{"compound": "amorphous In-Ga-Zn-O (In:Ga:Zn = 2:3:1)", "system": "O atom (bonded to 1 In and 2 Ga; 3.07 Å from the defect) at an O vacancy (charge +2; the missing O was bonded to 2 Ga and 1 Zn; nearest metals Zn at 2.2 Å, In at 2.5 Å, Ga at 2.7 Å, Ga at 3.0 Å and Zn at 3.2 Å)", "method": "r²SCAN", "remark": "such values missed their lab check; a learned potential made the glass", "C_Q(¹⁷O) [MHz]": 5.97, "quadrupolar asymmetry parameter ηQ": 0.69}
{"compound": "amorphous ternary oxide containing gallium and zinc in a mole ratio of 2 to 1", "system": "O atom (bonded to 2 Ga and 1 Zn; 3.24 Å from the defect) at an O vacancy with one H 2.6 Å away (charge -1; as H on metal; the missing O was bonded to 3 Ga; the metals nearest to the vacant site are Ga at 1.4 Å, Ga at 1.6 Å, Ga at 2.2 Å, Ga at 3.4 Å and Zn at 3.4 Å)", "method": "HSE06 on r2SCAN geometries", "remark": "such values missed their lab check; a learned potential made the glass; metals trap two of the electrons", "C_Q(¹⁷O) [MHz]": 5.85}
{"compound": "amorphous ternary oxide containing indium and gallium in a mole ratio of 2 to 1", "system": "O atom (bonded to 2 In and 2 Ga; 3.22 Å from the defect) at an O vacancy (charge 0; the missing O was bonded to 2 In and 2 Ga; nearest metals Ga at 1.6 Å, In at 2.1 Å, Ga at 2.2 Å, In at 2.4 Å and Ga at 3.4 Å)", "method": "LAK on r2SCAN geometries", "remark": "such values missed their lab check; a learned potential made the glass; the structure isn't a minimum in HSE06; the sign means little, as η is near 1", "C_Q(¹⁷O) [MHz]": 2.15}
{"compound": "amorphous In-Ga-Zn oxide (In:Ga:Zn = 3:2:1)", "system": "O atom (bonded to 3 In; 3.17 Å from the defect) at an O vacancy holding one H (charge -1; as H on metal; the missing O was bonded to 2 In, 1 Ga and 1 Zn; nearest metals Ga at 2.1 Å, In at 2.1 Å, Zn at 2.5 Å, In at 2.5 Å and In at 3.6 Å)", "method": "LAK on r2SCAN geometries", "remark": "such values missed their lab check; a learned potential made the glass; metals trap two of the electrons, and in HSE06 such forms are almost never as stable as charge +1; includes a lasting rearrangement of the glass", "C_Q(¹⁷O) [MHz]": 4.03}
{"compound": "amorphous ternary oxide containing gallium and zinc in a mole ratio of 1 to 1", "system": "O atom (bonded to 2 Ga and 1 Zn; 2.89 Å from the defect) at interstitial H (charge -1; as a hydroxyl; nearest metals Zn at 2.5 Å, Zn at 2.6 Å, Zn at 3.0 Å, Ga at 3.0 Å and Zn at 3.2 Å)", "method": "LAK on r2SCAN geometries", "remark": "such values missed their lab check; a learned potential made the glass; metals trap two of the electrons", "C_Q(¹⁷O) [MHz]": 4.20}
{"compound": "amorphous In-Ga oxide (In:Ga = 1:2)", "system": "O atom (bonded to 1 In and 2 Ga at 1.85 to 2.30 Å), defect-free, quenched sample 3", "method": "r²SCAN", "remark": "such values missed their lab check; a learned potential made the glass", "C_Q(¹⁷O) [MHz]": 6.17, "quadrupolar asymmetry parameter ηQ": 0.61}
{"compound": "InGaZnO₄ (amorphous, low density, 5.24 g/cm³)", "system": "O atom (bonded to 1 In and 2 Ga; 3.84 Å from the defect) at interstitial H (charge -1; as a hydroxyl; nearest metals Zn at 2.5 Å, Zn at 2.6 Å, In at 2.8 Å, Ga at 2.9 Å and Zn at 3.1 Å)", "method": "HSE06 on r2SCAN geometries", "remark": "such values missed their lab check; a learned potential made the glass; the structure isn't a minimum in HSE06; metals trap two of the electrons, and in HSE06 such forms are almost never as stable as charge +1; the sign means little, as η is near 1", "C_Q(¹⁷O) [MHz]": 4.74}
{"compound": "amorphous Ga2O3", "system": "O atom (bonded to 3 Ga; 2.77 Å from the defect) at an O vacancy with one H 2.1 Å away (charge -1; as H on metal; the missing O was bonded to 3 Ga; the metals nearest to the vacant site are Ga at 1.4 Å, Ga at 1.6 Å, Ga at 2.2 Å, Ga at 3.2 Å and Ga at 3.6 Å)", "method": "LAK on r2SCAN geometries", "remark": "such values missed their lab check; a learned potential made the glass; metals trap two of the electrons; the sign means little, as η is near 1", "C_Q(¹⁷O) [MHz]": -5.33}